{"compound": "ideal flat Al-terminated Al8Mo3(001) surface of the C2/m phase, free of adsorbates", "system": "cut with its top layer 1.16 Å above the next (Mo) layer, primitive surface cell, cell with β = 101°", "method": "r²SCAN + Boltzmann transport", "remark": "this method missed its lab check on pure metals", "1 − p, with p the Fuchs specularity parameter (0 for specular reflection)": 0.142, "(ρ_film − ρ0)·t/2 for a thick film with two identical surfaces, averaged over current directions [μΩ cm nm]": 147.70, "surface-scattering contribution to the resistivity–thickness product per surface, thick-film limit, current along [010] [μΩ cm nm]": 126.85, "surface-scattering contribution to the resistivity–thickness product per surface, thick-film limit, current along [100] [μΩ cm nm]": 170.80, "diffuse scattering fraction 1 - p before relaxation (0 for specular scattering)": 0.142, "slope of film resistivity versus inverse thickness per surface, thick-film limit, if surface scattering were fully diffuse [μΩ cm nm]": 1043.03}
{"compound": "gas-phase ion-pair formation e⁻ + Al(acac)3 → Al(acac)2⁺ + acac⁻ + e⁻", "system": "acac: acetylacetonato", "method": "ωB97M-V//ωB97X-D3(BJ)", "remark": "not checked against measurements", "thermochemical onset at 0 K [eV]": 6.34}
{"compound": "gaseous SnMe(CF3)", "system": "name: methyl(trifluoromethyl)tin", "method": "ωB97M-V//ωB97X-D3(BJ)", "Sn 5p weight in the excess-electron MO of the relaxed anion [%]": 94, "r_rms (added-electron orbital, anion at its optimized geometry) [Å]": 2.1}
{"compound": "amorphous In-Ga-Zn oxide (In:Ga:Zn = 4:1:1)", "system": "O atom (bonded to 1 In and 3 Zn; 2.74 Å from the defect) at an O vacancy (charge +2; the missing O was bonded to 1 In, 1 Ga and 2 Zn; nearest metals In at 2.3 Å, Zn at 2.4 Å, Zn at 2.5 Å, Ga at 3.1 Å and Zn at 3.2 Å)", "method": "HSE06 on r²SCAN geometries", "remark": "such values missed their lab check; a learned potential made the glass; includes a lasting rearrangement of the glass", "oxygen-17 quadrupolar coupling C_Q [MHz]": 2.39}
{"compound": "gas-phase ion-pair dissociation e⁻ + MoH2Cl3 → MoH2Cl2⁺ (rearranged) + Cl⁻ + e⁻", "method": "CCSD(T)//ωB97X-D3(BJ)", "remark": "not checked against measurements; a ground state's spin is unsure", "thermochemical onset at 0 K [eV]": 8.53}
{"compound": "gaseous Se(NMe2)2", "system": "name: bis(dimethylamido)selenium", "method": "binary-encounter-Bethe (BEB) theory on Hartree-Fock orbitals with an ωB97M-V threshold", "remark": "not checked against measurements", "total electron ionization cross section at 10 eV [Å²]": 0.649, "total electron ionization cross section at 12 eV [Å²]": 1.58, "total electron ionization cross section at 15 eV [Å²]": 3.30, "total electron ionization cross section at 20 eV [Å²]": 7.29, "total electron ionization cross section at 30 eV [Å²]": 13.3, "total electron ionization cross section at 50 eV [Å²]": 18.4}
{"compound": "rutile TiO2 with 1 Pb for Ti and 2 interstitial H in 8 formula units", "system": "lowest arrangement found, stress-free, space group Cm, the ideal rutile cell's axes a ≤ b", "method": "r²SCAN+rVV10", "remark": "not checked against measurements", "a-axis length [Å]": 4.818, "b lattice parameter [Å]": 5.053, "c [Å]": 3.004, "cell volume per formula unit [Å³]": 36.13, "max(abs(α − 90°), abs(β − 90°), abs(γ − 90°)) [°]": 8.9}
{"compound": "gaseous Ni(O)H", "system": "name: hydridooxonickel", "method": "CCSD(T)//ωB97X-D3(BJ)", "remark": "not checked against measurements", "negative-ion vertical detachment energy [eV]": 2.99}